Calculated properties

* the gas-phase ligand exchange PtHF5 + BH3 → PtH2F4 + BH2F: ωB97X-D3(BJ) d(B–H) of the reacting bond in the second reactant 1.20 angstrom, BO_Mayer(B–H) of the reacting bond in reactant 2 0.98, Hirshfeld atomic charge q(B) in the second reactant 0.18 e